rVV10 gives C substituting for N in AgNO2 (Imm2) (1 in 8) a computed gap between filled and empty levels of 0.048 eV.
DFT (PBEsol) gives PrCoMnSi2 (I-4m2) a magnetic moment of 0.11 μB per atom.
r2SCAN meta-GGA gives Na4Mg4SbP3 (Cm) a hole mass (harmonic mean over directions) of 0.351 m_e and an energy of mixing from NaMgP and NaMgSb in the P63mc structure of 22.35 meV/atom.
DFT (PBE) gives neutral O in an interstitial position (O(i)) in InGa4AlN6 (Cm) (36-atom cell, from the pure elements) (remark: doubtful: it includes the strain energy of another functional's geometry) a formation energy of 1.96 eV.
WC predicts that the (10-11) facet of Ba2P (R-3m) (3.9 Å film) has a density of states within about 0.2 eV of the Fermi level of 0.753 states/eV per atom.
DFT (PBEsol) gives BaSrTiSnO6 (Pmmm) an electron effective mass of 0.40 electron masses.
HSE06 hybrid DFT gives a sheet of gray As (R-3m) (3 layers) (remark: doubtful: the step to a band edge, which was taken from another method's bands, may not hold here) a computed band gap of 0.00 eV. As measured, bulk As (amorphous) has a band gap of 1.18 eV (300 K).
PBE+D3(BJ) gives As4Sb4Se5STe6 (P-1) a formation energy of -0.11 eV per atom.